rev-vdW-DF2 run on Tl2GeCl3I3 (space group No. 160), (0001)-plane biaxial strain: +3%, cell clamped out of plane finished: ⟨dNN⟩ = 2.738 Å, minimum first-shell distance around Ge = 2.336 Å, largest Ge–ligand distance in the first coordination shell = 2.336 Å
PBEsol run on ordered HgS0.6Se0.4 (space group No. 119), with the lattice vectors of Cd5S3Se2 finished: ⟨dNN⟩ = 2.557 Å, mean distance d_avg of the 4 nearest atoms from the Hg site = 2.567 Å
PBEsol run on Y3Ni13B2 (space group No. 191), (0001)-plane biaxial strain: +1.5%, cell clamped out of plane finished: ⟨dNN⟩ = 2.317 Å, minimum first-shell distance around B = 2.027 Å, largest B–ligand distance in the first coordination shell = 2.027 Å
PBE run on rhodochrosite (manganous carbonate) (space group No. 167), (0001)-plane biaxial strain: -3%, cell clamped out of plane finished: ⟨dNN⟩ = 1.465 Å, minimum first-shell distance around C = 1.294 Å, largest C–ligand distance in the first coordination shell = 1.294 Å
PBEsol run on ordered Si0.5Ge2.5N4 (space group No. 9), (001)-plane biaxial strain: -2.4%, cell clamped out of plane finished: ⟨dNN⟩ = 1.776 Å, minimum first-shell distance around Si = 1.708 Å, largest Si–ligand distance in the first coordination shell = 1.731 Å
PBE run on V2NbTa2C5 (space group No. 8), sheared by +1.2% between the [100] and [010] axes finished: ⟨dNN⟩ = 2.119 Å, minimum first-shell distance around Ta = 2.102 Å, largest Ta–ligand distance in the first coordination shell = 2.316 Å
PBEsol run on ordered In0.25Al0.75P0.5As0.5 (space group No. 160), (0001)-plane biaxial strain: -2.25%, cell clamped out of plane finished: ⟨dNN⟩ = 2.386 Å, minimum first-shell distance around As = 2.415 Å, largest As–ligand distance in the first coordination shell = 2.594 Å
PBE+D3(BJ) run on SbB5P6 (space group Amm2), on the lattice of AlB5P6 finished: ⟨dNN⟩ = 1.874 Å, mean distance d_avg of the 3 nearest atoms from the Sb site = 2.289 Å